First-principles data

crystal	symmetry	case	theory	remark	result
(011)-oriented LuV₂O₆ surface	P1̄	O termination above O, O and V	r2SCAN+U	-	surface energy 0.87 J/m²
Tl₃Fe₂Cl₉	P3̄m1	-	r2SCAN+U+rVV10	-	energy above hull 0.0 meV/atom; density 5.04 g/cm³; formation energy with spin-orbit coupling -1.093 eV/atom
chalcopyrite MgGeAs₂	-	Li_Mg center, at the allowed chemical potentials that minimize its formation energy	r2SCAN with HSE06 band edges	-	formation energy with Fermi level at valence band top (charge 0) 1.23 eV; formation energy with Fermi level at valence band top (charge -1) 1.26 eV
Mg₃HgO₄	Cmmm	Oᵢ center	r2SCAN with HSE06 band edges	further charges may be stable	unpaired electrons (charge 0) 0.00; unpaired electrons (charge -1) 1; unpaired electrons (charge -2) 0.00
Y₂Rh₄GaSi₃	P4̄m2	V_Rh⁰ center, 2g position, fractional coordinates 0, 0.5, 0.64, Rh-rich chemical potential	r2SCAN meta-GGA	-	formation energy 1.12 eV
(100)-oriented HfTiO₄ surface	I4̄m2	HfTiO₄ termination above HfTiO₄, from the bulk band edges	r2SCAN meta-GGA	-	electron affinity 4.25 eV
(101)-oriented Tm₆Ni₂Ga surface	Immm	a half-occupied layer of Ga termination above TmNi	r2SCAN meta-GGA	-	tensile surface stress averaged over directions 0.4 N/m
(101̄4)-oriented SmZnSn surface	P6₃/mmc	Zn termination above Sn, Sn, Zn and 4 Sm	r2SCAN meta-GGA	-	work function 4.04 eV
(711̄)-oriented Al₄TiO₈ surface	C2/m	Al₄TiO₈ termination above Al₄TiO₈, from the bulk band edges	HSE06 hybrid DFT	-	ionization potential 8.76 eV
CdZn₂S₃	Cc	Li_Cd center	r2SCAN with HSE06 band edges	-	transition level above valence band (+1/-1) 0.24 eV; transition level below conduction band (+1/-1) 2.58 eV
(100)-oriented HfVP surface	Pnma	P termination above V	r2SCAN meta-GGA	-	tensile surface stress averaged over directions 2.3 N/m
cubic diamond (C)	-	nearest-neighbor Mg_C–Hᵢ pair	HSE06 hybrid DFT	at or just beyond a band edge in HSE06	transition level above valence band (+2/+1) -0.09 eV; transition level below conduction band (+2/+1) 5.39 eV
TiCu2Rb2S4	P4_2/mcm	Er-for-Cu substitution, growth conditions giving the lowest defect formation energy	r2SCAN with HSE06 band edges	further charges may be stable	formation energy with Fermi level at valence band top (charge +2) 0.15 eV; formation energy with Fermi level at valence band top (charge +1) 1.69 eV; formation energy with Fermi level at valence band top (charge 0) 3.13 eV
alpha-ZnSO₄	-	V_Zn⁰ center, Zn-rich growth conditions	r2SCAN meta-GGA	-	formation energy 6.92 eV
DyTiGe	P4/nmm	dilute Mg solute	r2SCAN meta-GGA	it replaces Ti	heat of solution at saturation 0.72 eV; change of volume 2.4 Å³ per solute atom
La2MoO5	I4/m	(101) surface, ending in O over La, from the bulk band edges	HSE06 hybrid DFT	-	electron affinity 2.77 eV
InGaZnO4	P2/m	Al on Zn's site next to a vacancy of Zn, an ordered alloy	r2SCAN meta-GGA	-	lowest energy found relative to the nearest pair (charge -1, 4.61 Å apart) 0.23 eV; lowest energy found relative to the nearest pair (charge -1, 4.68 Å apart) 0.15 eV
chalcopyrite BeSiN2	I-42d	-	r2SCAN with HSE06 band edges	-	p type limit above valence band 1.64 eV; n type limit below conduction band -0.02 eV
CuSi₂P₃	Cc	Cuᵢ center	r2SCAN with HSE06 band edges	-	transition level above valence band (+1/0) 0.94 eV; transition level below conduction band (+1/0) 0.04 eV
rock salt BaS	-	O_S center, at the allowed chemical potentials that minimize its formation energy	r2SCAN+rVV10 with HSE06 band edges	-	formation energy with Fermi level at valence band top (charge +2) 0.14 eV; formation energy with Fermi level at valence band top (charge +1) 0.45 eV; formation energy with Fermi level at valence band top (charge 0) 0.89 eV
hawleyite (CdS)	-	-	r2SCAN meta-GGA	-	nearest neighbours (Cd–S) 2.55 Å
Ba₂Y₀.₇₅Tm₀.₂₅RuO₆	Fm3̄m	configurationally random alloy	r2SCAN meta-GGA	-	volume 14.5 Å³ per atom
(110)-oriented ullmannite-type BiIrSe surface	-	Bi termination above BiIrSe, from the bulk band edges	HSE06 hybrid DFT	-	ionization potential 4.92 eV
NaSi	C2/c	self-trapped electron	r2SCAN meta-GGA	no self-trapped carrier was found	trapping energy 0.00 eV